DFT results

r²SCAN+rVV10 run on single Zn adatom on the Al(110) surface finished: distance to the closest Al atom at the transition state for the easiest surface hop = 2.48 angstrom, h_TS of the easiest hop (zero at the clean surface's outermost atom) = 1.41 angstrom, Bader charge at the saddle point for the most favorable hop = -0.51 e, absolute Hirshfeld spin moment of the adatom at the saddle point of the easiest hop = 0.00 Bohr magnetons